r²SCAN+SOC gives Pt at the Si position in linzhiite (FeSi2) (1-in-16 replacement) (remark: doubtful: it includes the strain energy of another functional's geometry) a ΔE_sub of 0.16 eV.
DFT-PBEsol predicts that a (110)-oriented surface of IrFe2 (C2/m, No. 12) (5.3 Å thin film) has a specific surface energy of 3.20 J/m^2.
DFT-HSE06 gives a neutral Br vacancy (next to 3 Ge) in a sheet of PbGe2Br6 (27-atom cell) (remark: doubtful) a net μ_spin per cell of 1 μB.
HISS gives the (001) surface of SrTcO3 (C2/m) (12.3 Å film) a theoretical band gap E_g of 0.00 eV.
DFT (LDA) predicts that WMoU2B8 (Amm2, No. 38) has a theoretical band gap E_g of 0.00 eV.
DFT (LDA) predicts that a (10-10)-oriented surface of Al3Pd2PtZr3 (P-62m, No. 189) (17.9 Å thin film) (remark: doubtful: it includes the strain energy of another functional's geometry) has a specific surface energy of 2.14 J/m^2.
DFT-r2SCAN predicts that CoBa3C4 (P-1, No. 2) has a theoretical band gap E_g of 0.00 eV.
PBEsol+DMFT gives Pt at the Si position in hexagonal CrSi2 (1-in-18 replacement) a largest paramagnetic-state d-shell local moment at long times of 0.358 μB and a largest equal-time local magnetic moment of any d shell of 1.929 μB.
DFT-r2SCAN predicts that the (100) surface of In4GeS3 (Pmmn) (8.3 Å film) has a workfunction of 4.03 eV.
DFT-PBEsol predicts that a (100)-oriented surface of Ir2TiCaGe (I-4m2, No. 119) (6.0 Å thin film) has a N(E) within ~0.2 eV of E_F of 0.560 states/eV per atom.
r²SCAN+D3(BJ)-ATM predicts that CuAu (I41/amd, No. 141) has a theoretical band gap E_g of 0.00 eV.
DFT-PBEsol gives Co2V (C2/m, No. 12) a magnetic moment of 0.41 μ_B/atom.
HISS gives a (100)-oriented surface of Ag2NaCl3 (I4/mmm, No. 139) (7.8 Å thin film) an ionization potential (IP) of 6.89 eV.
r²SCAN+D3(BJ) gives a neutral In monovacancy in In2Zr8C3N3 (P-3m1, No. 164) (calculated in a cell of 48 atoms) a N(E) within ~0.4 eV of E_F of 0.328 states/eV per atom.
DFT-HSE06 gives the (100) surface of BaAg2SiSe2Te2 (C2) (7.3 Å film) a theoretical band gap E_g of 2.50 eV.
r²SCAN+SOC predicts that Mg at the Ti position in Al2CuPt2CrTi2 (P-4m2, No. 115) (1-in-8 replacement) has a N(E) within ~0.4 eV of E_F of 0.507 states/eV per atom.
DFT (LDA) gives neutral Cd on the Te site (next to 3 Cd and 3 Pb) in SnCdPb2Te4 (R3m, No. 160) (32-atom host supercell, chemical potentials taken from the elemental phases) (remark: doubtful: it includes the strain energy of another functional's geometry) an energy of formation of 1.75 eV.
DFT-HSE06 gives a neutral In monovacancy in InNi4Tm (F-43m, No. 216) (calculated in a cell of 24 atoms) a spin polarization ratio near the Fermi energy of -17.21 % and a maximum site-projected spin moment of 1.910 μB.
rev-vdW-DF2 predicts that the (110) surface of CsCl-type CaHg (Pm-3m) (13.1 Å film) has a workfunction of 3.33 eV.
DFT-HSE06 predicts that a neutral Pd monovacancy in PdTl2Br4 (P4/mmm, No. 123) (28-atom host supercell, chemical potentials taken from the elemental phases) (remark: doubtful: it includes the strain energy of another functional's geometry) has an energy of formation of 3.74 eV.
DFT-HSE06 predicts that a (010)-oriented surface of Ca2SrTe3 (Immm, No. 71) (9.6 Å thin film) has an E_vac − E_CBM of 2.42 eV.
DFT-r2SCAN predicts that Sc substituting for Nb (14-fold site) in Nb4W2Mo3 (P-3m1) (1 in 16) (remark: doubtful: the average over energy may be far from the value at the Fermi level itself, and can even change the other way) has a N(E) within ~0.4 eV of E_F of 0.663 states/eV per atom.
rMS-RPBEl predicts that the (001) surface of RbAgS3 (C2/c) (14.0 Å film) (remark: doubtful: it includes the strain energy of another functional's geometry) has a specific surface energy of 0.01 J/m^2.
SCAN+rVV10 predicts that Ag at the Au position (next to 2 Au, 3 In and 4 Sb) in In3Au4Sb (Pmm2, No. 25) (1-in-16 replacement) has a N(E) within ~0.4 eV of E_F of 0.325 states/eV per atom.